With HSE06, we obtain for TaNiAgAl [F-43m] a calculated band gap of 0.00 eV.